Q: What does rev-vdW-DF2//r2SCAN+rVV10 give for the reaction Hf(NEtMe)4 → Hf(NEtMe)3* + NEtMe* (Hf(NEtMe)4 = tetrakis(ethylmethylamido)hafnium) on clean (110) facet of W (slab cell with a surface area of 1.13 nm²) (remark: r2SCAN+rVV10 missed its lab check on barriers; crowded by its periodic images)?
A: The energy barrier with respect to the adsorbed state is 0.53 eV and the transition-state energy referenced to the reactants at infinite separation is -2.70 eV.

Q: What does rev-vdW-DF2//r2SCAN+rVV10 give for the reaction SiH2Cl2(g) → SiHCl2* + H* (dissociative adsorption; SiHCl2 goes to the Sn atom and H to the Ge atom) at neighbouring atoms of two dimers in one row (bare Ge and bare Sn) on clean Ge(001)-2×1 (2.56 nm² cell) (remark: r2SCAN+rVV10 missed its lab check on barriers)?
A: The activation energy with respect to the adsorbed reactant is 0.58 eV, the apparent barrier referenced to separated reactants is 0.24 eV, the ΔE‡_rev is 0.98 eV and the overall barrier height, largest energy difference between any state and a later, higher one is 0.58 eV.

Q: What does rev-vdW-DF2//r2SCAN+rVV10 give for the ligand transfer F* + BCl3 → Cl* + BFCl2, which hands Cl to a top In atom (originally bonded to 6 F; already with 1 Cl in place of as many F) on InF₃(01-12) (A = 1.17 nm² per surface cell) (remark: r2SCAN+rVV10 missed its lab check on barriers)?
A: The reaction barrier with respect to the adsorbed reactant is 0.96 eV, the energy of the TS referenced to the separated reactants is 0.05 eV, the backward barrier from the adsorbed product state is 1.90 eV and the maximum energy climb along the path through desorption, from any state to a later one is 1.25 eV.

Task: estimate the r2SCAN+rVV10 result for the reaction NH2* + BuSH → SBu* + NH3 (BuSH = butanethiol) on a-Si₂N₂O surface with 1.7 NH₂ nm⁻², 3.4 OH nm⁻² and 3.4 NH nm⁻² (slab cell with a surface area of 1.18 nm²) (remark: this method missed its lab check on barriers; its edge-sharing tetrahedra may be unusually reactive; one patch of a glass that a learned potential made; the slab has a lower form).
Answer: energy barrier with respect to the adsorbed state 1.12 eV and transition-state energy referenced to the reactants at infinite separation 0.39 eV

Q: What does HSE06-D3(BJ)//r2SCAN+rVV10 with a ωB97M-V cluster correction give for the etch step (*O)SiF3 + FNO(g) → *ONO + SiF4(g) (FNO breaking the last Si-O back bond; once the site has reacted with 1 HF) on α-quartz SiO2(0001) with 9.7 F per nm² (1.44 nm² cell) (remark: r2SCAN+rVV10 missed its lab check on barriers; a lower path may exist)?
A: The reaction barrier measured from the adsorbed initial state is 1.09 eV, the ΔE‡ measured from the separated reactants is 0.95 eV, the backward barrier from the surface-bound products is 1.18 eV and the overall activation barrier including desorption (largest uphill energy difference from any state to a later one) is 1.09 eV.

Q: What does HSE06-D3(BJ)//r2SCAN+rVV10 give for the reaction Cl* + SiH4 → H* + SiH3Cl on Si(100)-(2×1), with one Cl on each dimer atom (1.18 nm² cell) (remark: r2SCAN+rVV10 missed its lab check on barriers)?
A: The energy barrier with respect to the adsorbed state is 1.53 eV and the transition-state energy referenced to the reactants at infinite separation is 1.36 eV.

Task: estimate the rev-vdW-DF2//r2SCAN+rVV10 result for the reaction N-H* + Ru(EtCp)(dmpd) → N-Ru(EtCp)* + Hdmpd (Ru(EtCp)(dmpd) = (2,4-dimethylpentadienyl)(ethylcyclopentadienyl)ruthenium) on AlN(0001) with 3/4 ML NH₂ and 1/4 ML NH₃ on the top-layer Al atoms (slab cell with a surface area of 1.00 nm²) (remark: r2SCAN+rVV10 missed its lab check on barriers; a higher saddle may lie on the way; crowded by its periodic images; the polar slab has an unscreened field).
Answer: energy barrier with respect to the adsorbed state 2.64 eV and transition-state energy referenced to the reactants at infinite separation 1.95 eV

Q: What does rev-vdW-DF2//r2SCAN+rVV10 give for the etch step SF6(g) → 3 F (each on 1 Ir) + SF3 (near the surface, with no covalent bond to it), where the SF3 is held as a cation (SF6 breaking its S-F bond) on (111)-oriented iridium with a clean surface (A = 1.02 nm² per surface cell) (remark: not checked against measurements; a structure isn't fully relaxed)?
A: The reaction barrier with respect to the adsorbed reactant is 0.55 eV, the energy of the TS referenced to the separated reactants is 0.37 eV, the activation barrier in the reverse direction is 1.88 eV and the maximum energy climb along the reaction path, from any state to a later one is 0.55 eV.

Q: What does RPBE//r2SCAN+rVV10 give for the reaction SiHCl3(g) → SiHCl2* + Cl* (dissociative adsorption; SiHCl2 goes to the Ge atom and Cl to the Si atom) at the two atoms of one dimer (bare Si and bare Ge) on H-terminated Si₀.₇₅Ge₀.₂₅(001)-(2×1) apart from the reaction site, pseudomorphically strained to Si (−1.0%) (lateral cell area of 2.36 nm²) (remark: r2SCAN+rVV10 missed its lab check on barriers; one random arrangement of the alloy)?
A: The activation energy with respect to the adsorbed reactant is 0.40 eV, the apparent barrier referenced to separated reactants is 0.55 eV, the ΔE‡_rev is 1.76 eV and the overall barrier height, largest energy difference between any state and a later, higher one is 0.55 eV.

Q: What does rev-vdW-DF2//r2SCAN+rVV10 give for the reaction CH3S* + H* → MeSH at a full inhibitor layer of methanethiol (bound by MeSH + OH* → CH3S* + H2O; 4.5 per nm²) on a-Al₂O₃ (7.2 OH/nm²) (slab cell with a surface area of 1.11 nm²) (remark: r2SCAN+rVV10 missed its lab check on layers' densities and losses; an unconfirmed saddle; one patch of a glass that a learned potential made; the slab has a lower form)?
A: The activation energy barrier is 0.90 eV.

Q: What does RPBE//r2SCAN+rVV10 give for the ligand transfer F* + Al(CH3)3 → CH3* + AlF(CH3)2, which hands CH3 to a top Ca atom (originally bonded to 7 F) on CaF₂(111) (A = 1.52 nm² per surface cell) (remark: r2SCAN+rVV10 missed its lab check on barriers; no saddle was found; the barrier may be largely the molecule's release from another site; the ligand ends on another atom)?
A: The reaction barrier with respect to the adsorbed reactant is 1.45 eV.

Task: estimate the rev-vdW-DF2//r2SCAN+rVV10 result for the ligand transfer F* + Sn(acac)2 → acac* + SnF(acac), which hands acac to a top La atom (originally bonded to 9 F) on LaF₃(0001) (A = 1.33 nm² per surface cell) (remark: r2SCAN+rVV10 missed its lab check on barriers; a higher saddle may lie on the way; a lower path may exist; the saddle covers only a later part of the step).
Answer: reaction barrier with respect to the adsorbed reactant 0.58 eV and energy of the TS referenced to the separated reactants -0.63 eV

Task: estimate the rev-vdW-DF2//r2SCAN+rVV10 result for the ligand transfer O* + BF3 → O-BF2* + F*, which hands F to a top Mo atom (originally bonded to 6 O) on bare (010) face of alpha-phase MoO₃ (A = 1.29 nm² per surface cell) (remark: not checked against measurements; a structure isn't fully relaxed; no saddle was found; the slab may be too thin).
Answer: reaction barrier with respect to the adsorbed reactant 0.79 eV and maximum energy climb along the reaction path, from any state to a later one 0.79 eV

Task: estimate the r2SCAN+rVV10 result for the reaction O-H* + Hf(OtBu)4 → O-Hf(OtBu)3* + tBuOH (Hf(OtBu)4 = tetrakis(tert-butoxo)hafnium) on beta-Si₃N₄ (0001) with 6.0 OH and 6.0 NH groups per nm² (slab cell with a surface area of 1.50 nm²) (remark: this method missed its lab check on barriers; the slab has a lower form).
Answer: energy barrier with respect to the adsorbed state 0.33 eV and transition-state energy referenced to the reactants at infinite separation -0.75 eV

Task: estimate the HSE06-D3(BJ)//r2SCAN+rVV10 result for the reaction SiH4(g) → SiH3* + H* (dissociative adsorption) at the two atoms of one dimer (bare Si and bare Si) on clean Si(001)-2×1 with a single Ge atom at the nearest non-bonded equivalent surface site (lateral cell area of 2.36 nm²) (remark: r2SCAN+rVV10 missed its lab check on barriers).
Answer: activation energy with respect to the adsorbed reactant 0.33 eV, apparent barrier referenced to separated reactants -0.22 eV, ΔE‡_rev 2.08 eV and overall barrier height, largest energy difference between any state and a later, higher one 0.33 eV

Q: What does ωB97M-V//r2SCAN+rVV10 give for the ligand transfer F* + Al(CH3)3 → CH3* + AlF(CH3)2, which hands CH3 to the added Al atom (originally bonded to 5 F) on α-AlF3(01-12) with one added AlF3 unit (1.92 nm² cell) (remark: r2SCAN+rVV10 missed its lab check on barriers; a higher saddle may lie on the way; much of the barrier may be the way back from a partly reacted state; the barrier may be largely the molecule's release from another site)?
A: The reaction barrier with respect to the adsorbed reactant is 1.52 eV, the energy of the TS referenced to the separated reactants is -0.37 eV, the backward barrier from the adsorbed product state is 2.09 eV and the maximum energy climb along the path through desorption, from any state to a later one is 2.11 eV.

Task: estimate the HSE06-D3(BJ)//r2SCAN+rVV10 result for the reaction C4H10N* + H* → BuNH2 at a full inhibitor layer of butylamine (bound by BuNH2 + OH* → C4H10N* + H2O; 4.2 per nm²) on amorphous HfO2 with 6.7 OH per nm² (1.19 nm² cell) (remark: r2SCAN+rVV10 missed its lab check on layers' densities and losses; one patch of a glass that a learned potential made).
Answer: activation energy barrier 0.70 eV, E_rxn, adsorbed final state 0.13 eV, ΔE_r (gaseous product desorbed) 1.03 eV and product desorption energy 0.90 eV

Q: What does r2SCAN+rVV10 give for the reaction Ta(NtBu)(NMe2)3 → C10H26N4Ta* + H* (by C-H scission; Ta(NtBu)(NMe2)3 = (tert-butylimido)tris(dimethylamido)tantalum) on clean (110) facet of Mo (slab cell with a surface area of 1.12 nm²) (remark: this method missed its lab check on barriers; crowded by its periodic images)?
A: The energy barrier with respect to the adsorbed state is 0.62 eV and the transition-state energy referenced to the reactants at infinite separation is -3.50 eV.

Task: estimate the rev-vdW-DF2//r2SCAN+rVV10 result for the reaction SiMe2(NMe2)2 → SiMe2(NMe2)* + NMe2* (SiMe2(NMe2)2 = bis(dimethylamino)dimethylsilane) on amorphous WO₃ with 4.1 OH/nm² (model of the native oxide on W) (slab cell with a surface area of 1.46 nm²) (remark: r2SCAN+rVV10 missed its lab check on barriers; one patch of a glass that a learned potential made).
Answer: energy barrier with respect to the adsorbed state 0.70 eV and transition-state energy referenced to the reactants at infinite separation -0.38 eV

Task: estimate the RPBE//r2SCAN+rVV10 result for the etch step *AsH + HBr(g) → Br (on 2 Ga) + *AsH-H (HBr splitting its H-Br bond) on GaAs(100)-(2×2), ending in As dimers with one H each (1.28 nm² cell) (remark: not checked against measurements).
Answer: reaction barrier with respect to the adsorbed reactant 0.73 eV, energy of the TS referenced to the separated reactants 0.82 eV, activation barrier in the reverse direction 1.32 eV and maximum energy climb along the reaction path, from any state to a later one 0.82 eV

Q: What does r2SCAN+rVV10 give for the reaction H2(g) + Cl* → H* + HCl(g) (exchange with a surface group; the two bonds swap partners) at a surface Ge atom on chlorine-terminated Ge(111) surface (lateral cell area of 1.25 nm²) (remark: not checked against measurements)?
A: The activation energy with respect to the adsorbed reactant is 2.04 eV, the apparent barrier referenced to separated reactants is 2.01 eV and the backward barrier from the adsorbed products is 1.66 eV.

Task: estimate the r2SCAN+rVV10 result for the reaction SiCl2(g) + H* → SiHCl2* (insertion in a surface bond) at a surface Si atom on H-covered (0001) surface of 4H-SiC (lateral cell area of 0.98 nm²) (remark: not checked against measurements).
Answer: activation energy with respect to the adsorbed reactant 0.69 eV, apparent barrier referenced to separated reactants 0.36 eV, ΔE‡_rev 1.70 eV and overall barrier height, largest energy difference between any state and a later, higher one 0.69 eV

Q: What does r2SCAN+rVV10 give for the reaction As (adatom) + Si (top layer) → As (top layer) + Si (adatom) (an adatom's exchange into the top layer) on clean Si(001)-2×1, strained by −1.5% in its plane (2.29 nm² cell) (remark: not checked against measurements)?
A: The reaction barrier is 1.10 eV and the ΔE‡_rev is 1.04 eV.

Q: What does optB88-vdW//r2SCAN+rVV10 give for the reaction SiMe3(NMe2) → C5H14NSi* + H* (by C-H scission; SiMe3(NMe2) = (dimethylamino)trimethylsilane) on clean (111) facet of Pt (slab cell with a surface area of 1.07 nm²) (remark: r2SCAN+rVV10 missed its lab check on barriers; its electronic state is in doubt)?
A: The energy barrier with respect to the adsorbed state is 0.73 eV and the transition-state energy referenced to the reactants at infinite separation is -0.58 eV.